At the r2SCAN meta-GGA level, helium in an interstitial position in W in Im$\bar{3}$m (most stable position, He coordination: 4 W) shows a ħω_min of the three He normal modes (frozen host) of 59 meV, an energy quantum of the second-highest of the three localised helium vibrations with the host held fixed of 59 meV and a highest of the three localised-mode energies of helium (frozen host) of 62 meV. According to r²SCAN on HSE06 geometries, an aluminum monovacancy in α-Al$_2$O$_3$ in R$\bar{3}$c (charge +1, spin 1, about C1 symmetry, nucleus: O with 4 Al at 1.86 to 2.07 Å, 2.28 Å from the atom with the most spin) (remark: the state is in doubt; in a test radical the isotropic part was over 25% off the all-electron value) has an isotropic hyperfine parameter a for ¹⁷O of -20.3 MHz and an anisotropic ¹⁷O hyperfine coupling constant b (A∥ = a + 2b) of -13.4 MHz. At the r²SCAN+rVV10 level, a free-standing (-111) film of 6 cation layers cut from monoclinic (P21/c) ZrO2 (bare, doped with 1 Sr for Zr and 1 O vacancy per 44 Å² cell, dopants in the outermost cation layer) (remark: not checked against measurements; the k-mesh can miss a band edge) shows an IP (surface near the dopants) of 5.60 eV, a far-side ionization potential (IP) of 6.85 eV, an electron affinity χ on the dopant side of 1.70 eV, an electron affinity (EA) at the face farther from the dopants of 2.95 eV and a calculated energy band gap (counting any surface states) of 3.90 eV. According to DFT (PBEsol), Cl substituting for Ru at the coincidence interface of RuAl(110) with Si-terminated 3C-SiC(111) (one solute atom per 1.64 nm², with SiC strained 0.8% and -1.3% to fit a 13:20 surface-cell match at 16.1° rotation) (remark: the same calculation in r2SCAN missed its lab check; an idealized interface, with no sites tried inside the SiC; includes a transfer of charge that parted faces wouldn't have) has a Rice-Wang change in work of separation per solute atom, solute on the SiC fracture surface (negative if embrittling) of -3.51 eV. According to DD-PBE0, an O vacancy holding one H in amorphous InGaZnO4 (cooled at 270 K/ps) (remark: a learned potential made the glass; not checked against measurements; leaves out sites that trap nothing; some of its traps are shallow in r2SCAN, and may ionise in a larger cell) has a σ of ε(+1/-1) over sites of 0.39 eV and a standard deviation of the (+1/-1) charge transition level over sites, after any downhill hop in each charge state of 0.34 eV. At the scalar-relativistic LDA level, an isolated pair of neutral Ni and Ta atoms (lowest electronic state found, relative to the separate atoms) (remark: not checked against measurements) shows an interatomic potential at 0.35 Å of 7292.2 eV, an interatomic potential at 0.4 Å of 4904.7 eV, an interatomic potential at 0.45 Å of 3408.2 eV, an interatomic potential at 0.5 Å of 2435.4 eV, an interatomic potential at 0.6 Å of 1299.7 eV and an interatomic potential at 0.7 Å of 700.9 eV. At the PBE0-D3(BJ)//ωB97X-D3(BJ) level, the gas-phase ion-pair process e⁻ + Bi(NH$_2$)$_3$ → Bi(NH$_2$)$_2$⁺ + NH$_2$⁻ + e⁻ (remark: not checked against measurements) shows a thermodynamic threshold energy at 0 K of 8.46 eV. At the PBE0-D3(BJ)/SMD//B3LYP-D4 level, aqueous Si-Ge scission with HF$_2$⁻ as the etching species (SiHF$_2$-GeH$_3$ cluster for SiGe) (3 added explicit waters, c(etchant) = 1 mol/L, along the associative path) (remark: this method missed its lab check; in ωB97M-V/SMD it lies below a neighboring minimum, so is no barrier from that side) shows an activation free energy from the separated reactants to the first transition state (Si–F bond formation) at 25 °C of 27.7 kJ mol⁻¹ and a G(TS4) − G(separated reactants) for H transfer at 25 °C of -1.4 kJ mol⁻¹.